Within PBEsol, gold replacing palladium (Au(Pd)) in Fe2RhPd (space group P4/mmm, no. 123) (1 in every 8 substituted) is found to have an energy of substitution of 0.3 eV. Within HSE06, platinum replacing tungsten (Pt(W)) in BaWO4 (space group C2/c, no. 15) (1 in every 4 substituted) is found to have an energy of substitution of 11.2 eV. Within optB88-vdW, Cl substituting for O in Sr5Bi2O2 (space group P4/mmm) (1 in 8) (remark: doubtful: it includes the strain energy of another functional's geometry) is found to have an energy of substitution of 2.2 eV. Zirconium replacing titanium (Zr(Ti)) in Ti2Te (space group I4/mmm, no. 139) (1 in every 18 substituted) was studied in PBEsol, where its energy of substitution equals 0.1 eV. Within MACE-MPA-0 (machine-learned potential), cobalt replacing nickel (Co(Ni)) in ε-Ni3N (1 in every 18 substituted) is found to have an energy of substitution of 0.1 eV. Within PET-OMat-S+D3(BJ) (machine-learned potential), Nb substituting for Zn in chalcopyrite ZnGeP2 (space group I-42d) (1 in 8) is found to have an energy of substitution of 1.8 eV. Within MACE-MPA-0 (machine-learned potential), germanium replacing phosphorus (Ge(P)) (next to 1 B) in GaBPSb (space group Cm, no. 8) (1 in every 6 substituted) is found to have an energy of substitution of 1.0 eV. Within HSE06, arsenic replacing tellurium (As(Te)) (4-fold site) in K2Te5 (space group C2/m, no. 12) (1 in every 20 substituted) (remark: doubtful: it includes the strain energy of another functional's geometry) is found to have an energy of substitution of 1.2 eV. Within LDA, indium replacing molybdenum (In(Mo)) in TaWMo2Se8 (space group Imm2, no. 44) (1 in every 4 substituted) (remark: doubtful: it includes the strain energy of another functional's geometry) is found to have an energy of substitution of 4.1 eV. Within vdW-DF3-opt2, tin replacing tantalum (Sn(Ta)) in MgTa2O6 (space group P4_2/mnm, no. 136) (1 in every 8 substituted) (remark: doubtful: it includes the strain energy of another functional's geometry) is found to have an energy of substitution of 6.7 eV. I substituting for Te (site 1 of 3) in a sheet of Ta2Te3 (1 in 18) was studied in PBEsol, where its energy of substitution equals 0.3 eV. Within BEEF-vdW, titanium replacing tungsten (Ti(W)) (site 1 of 2) in ordered W0.8Mo0.2C (space group P-6m2, no. 187) (1 in every 16 substituted) (remark: doubtful: it includes the strain energy of another functional's geometry) is found to have an energy of substitution of 0.1 eV. Within PBEsol, tin replacing antimony (Sn(Sb)) in Ba2NiSbO6 (space group Fm-3m, no. 225) (1 in every 4 substituted) is found to have an energy of substitution of 0.4 eV. Within vdW-DF-C09, vanadium replacing titanium in TiMnGa4 (space group P4/mmm, no. 123) (1 in every 4 substituted) (remark: doubtful: it includes the strain energy of another functional's geometry) is found to have an energy of substitution of 0.9 eV. Within PET-OMAD-S (machine-learned potential), In substituting for Al (site 2 of 2) in Hf4Nb2Al3C3 (space group C2/c) (1 in 6) is found to have an energy of substitution of 0.1 eV. Pd substituting for Al in MoSi2-type Au2Al (space group I4/mmm) (1 in 9) was studied in MACE-MPA-0 (machine-learned potential), where its energy of substitution equals 0.4 eV. Within r2SCAN, titanium replacing indium (Ti(In)) in L12 Pt3In (1 in every 8 substituted) (remark: doubtful) is found to have an energy of substitution of -2.4 eV. Hafnium replacing niobium (Hf(Nb)) (14-fold site) in Nb4W2Mo3 (space group P-3m1, no. 164) (1 in every 16 substituted) was studied in BLYP (remark: doubtful: it includes the strain energy of another functional's geometry), where its energy of substitution equals 0.1 eV. Manganese replacing rhodium (Mn(Rh)) in RhPd7 (space group Fm-3m, no. 225) (1 in every 4 substituted) was studied in HSE06 (remark: doubtful), where its energy of substitution equals -4.5 eV. Na substituting for Zr in ZrTe (space group P-6m2) (1 in 18) was studied in HSE06, where its energy of substitution equals 1.6 eV. Silver replacing bismuth (Ag(Bi)) (site 2 of 3) in nevskite (BiSe) (1 in every 18 substituted) was studied in r2SCAN+D3(BJ) (remark: doubtful), where its energy of substitution equals 0.8 eV. Within LDA, Ba substituting for Fr (next to 3 Cl and 3 H) in Fr3HCl2 (space group P-3m1) (1 in 12) (remark: doubtful: it includes the strain energy of another functional's geometry) is found to have an energy of substitution of 0.1 eV. Within r2SCAN, S substituting for P (site 2 of 3) in Al7P3AsSb3 (space group R3m) (1 in 9) is found to have an energy of substitution of 0.5 eV. Within r2SCAN+rVV10, iron replacing niobium (Fe(Nb)) in Nb3In (space group Pm-3n, no. 223) (1 in every 24 substituted) is found to have an energy of substitution of 0.5 eV. Within BEEF-vdW, titanium replacing tin (Ti(Sn)) in fluorite-type PtSn2 (1 in every 16 substituted) (remark: doubtful: it includes the strain energy of another functional's geometry) is found to have an energy of substitution of -0.6 eV. Within N12, strontium replacing barium (Sr(Ba)) (site 2 of 4) in Ba7Al13 (space group P-3m1, no. 164) (1 in every 14 substituted) (remark: doubtful: it includes the strain energy of another functional's geometry) is found to have an energy of substitution of 0.0 eV. Vanadium replacing molybdenum in Na2MoO4 (space group Fddd, no. 70) (1 in every 4 substituted) was studied in r2SCAN+rVV10, where its energy of substitution equals 1.0 eV. Be substituting for Cu (site 2 of 3) in Cu2C3S3 (space group P-1) (1 in 8) was studied in PBEsol, where its energy of substitution equals -0.5 eV. Copper replacing cobalt (Cu(Co)) in CoAlSi (space group P2_1/m, no. 11) (1 in every 12 substituted) was studied in r2SCAN, where its energy of substitution equals 1.1 eV. Within HSE06, aluminum replacing mercury (Al(Hg)) (site 2 of 4) in ordered Hg0.875Zn0.125Te (space group Amm2, no. 38) (1 in every 14 substituted) is found to have an energy of substitution of 0.1 eV. Within r2SCAN+rVV10, iodine replacing tellurium (I(Te)) (6-fold site) in GeAs2Te4 (space group R-3m, no. 166) (1 in every 16 substituted) is found to have an energy of substitution of 0.1 eV. Phosphorus replacing selenium (P(Se)) in ordered PbS0.25Se0.25Te0.5 (space group R-3m, no. 166) (1 in every 4 substituted) was studied in LDA, where its energy of substitution equals 1.5 eV.